Computed values

fluorinated monoclinic HfO2(-111), with 18.3 F per nm², recoil ejection of F from the surface, kick along the outward normal to the F atom, which has 2 F-Hf bonds to the surface and lies 0.78 Å below the highest atom, 1.31 nm² cell at 0 K, one trajectory after a recoil of 8.674 eV | r2SCAN molecular dynamics | sphere-integrated magnetic moment on the F after 5.89 fs 0.00 μ_B | sphere-integrated magnetic moment on the F after 12.54 fs 0.00 μ_B | sphere-integrated magnetic moment on the F after 19.02 fs 0.00 μ_B | sphere-integrated magnetic moment on the F after 28.17 fs 0.00 μ_B | sphere-integrated magnetic moment on the F after 38.96 fs 0.36 μ_B | sphere-integrated magnetic moment on the F after 51.13 fs 0.44 μ_B
As dangling bond (backed by one As, one Ga and one In) with added F near the interface of Al2O3 on As-terminated In0.5Ga0.5As(001), 0.9 Å into the In0.5Ga0.5As from its upper (001) interface with Al2O3, arsenic-terminated (interface 1) | HISS (remark: one site in one model; shallow levels aren't counted; a lower structure may be missing; the passivant doesn't stay bonded at the defect; the defect moves or rebonds away from this site) | stable charge state q at EF = EV (In0.5Ga0.5As) -1 e | most stable defect charge when the Fermi energy is at the bottom of the In0.5Ga0.5As conduction band -2 e
Al2Ca3Ge2 (Immm), relaxed using the r2SCAN functional, a the shortest axis and c the longest | LAK | a-axis ρ₀λ figure of merit in the constant-mean-free-path approximation 23.6 ×10⁻¹⁶ Ω m² | product of bulk resistivity and electron mean free path for current along b, with constant mean free path 30.2 ×10⁻¹⁶ Ω m² | ρλ along the c axis at constant λ 293 ×10⁻¹⁶ Ω m² | constant-mean-free-path ρλ (harmonic mean over the three principal axes) 38.1 ×10⁻¹⁶ Ω m²
a-InGaZnO4 (cooling rate 270 K/ps), O atom (bonded to 1 Ga and 2 Zn; 3.28 Å from the defect) at an O vacancy holding one H (charge +1; as H on metal; the missing O was bonded to 1 In and 3 Zn; nearest metals Zn at 1.9 Å, Zn at 1.9 Å, Zn at 2.3 Å, In at 2.4 Å and Ga at 3.6 Å) | r2SCAN meta-GGA (remark: not checked against measurements; a learned potential made the glass; without the cell's charged background, about 0.2 eV higher per unit of positive charge; with the core hole its sign may differ) | initial-state O 1s core-level shift (CLS) from the mean O binding energy in the defect-free film -0.04 eV | ΔEB(O 1s, initial state) with respect to the same site in the defect-free cell 0.09 eV
amorphous Al2O3 with 7.2×10¹⁴ OH/cm², reaction CHO2* + H* → H2 + CO2* at a full inhibitor layer of HCOOH (bound by HCOOH + OH* → CHO2* + H2O; 4.5 per nm²), slab cell with a surface area of 1.11 nm² | HSE06-D3(BJ)//r2SCAN+rVV10 (remark: r2SCAN+rVV10 missed its lab check on layers' densities and losses; one patch of a glass that a learned potential made; the initial surface has a lower form; the slab has a lower form) | reaction barrier 2.11 eV
gaseous AcOMe, name: methyl acetate | ωB97X-D3(BJ) | ZPE 2.462 eV
wurtzite ZnO doped with 66.7% Mg on the cation sites, (0001) layer biaxially strained by -1%, one Mg32Zn16O48 quasirandom cell, no configurational averaging | DFT-LDA (remark: not checked against measurements) | piezoelectric coupling coefficient kt^2 15.2 %
amorphous Si3N4 with 4.3 NH2 and 4.3 NH per nm², F atom (in F3Si; bonded to Si; one of 3 alike) of reacted SiF4 (split into F3Si (on N) and F (on Si)), coverage 0.86 per nm² | PBEsol ΔSCF on r2SCAN+rVV10 geometries (remark: its lab check passed, but had no case like this; one small patch, and a learned potential made the glass; the surface is metastable, as it has a lower form; other products may be lower) | F 1s XPS binding energy referred to the vacuum level of the surface before adsorption and calibrated to a single measured peak 691.12 eV
tungstenite (tungsten disulfide) (P63/mmc), Na atom occupying a W lattice site, each chemical potential set to the energy per atom of the pure element | r2SCAN+rVV10 with HSE06 band edges (remark: not checked against measurements) | defect formation energy at mid-gap 4.54 eV | favoured charge state with the Fermi energy at the middle of the band gap -1 e
alpha-quartz silica, Cu atom occupying a Si lattice site | HSE06 hybrid DFT (remark: the carriers may be the host's own; a charge may not be stable; this method missed its lab check) | maximum stable charge state 1 e
dication [Ru(C4H5O6)(H2O)4]²⁺ in water, octahedral, doublet, ligand bound by 1 alcohol O and 1 carboxyl O, protonated at alcohol O and carboxyl O ×2; ligand, in any protonation state: L-tartrate | ωB97M-V/SMD//B3LYP-D4 with 12 explicit outer waters | total intrinsic atomic orbital (IAO) charge on the outer waters 0.90 e
surface reaction Al(N(CH3)2)2Cl(ads) → Al(N(CH3)2)2(ads) + Cl(ads) on θ-CuAl2(001) with Al termination | rev-vdW-DF2 (remark: this method missed its lab check) | barrier height from the adsorbed reactant to the transition state 0.86 eV | transition-state energy referenced to the vapour-phase reactant -1.93 eV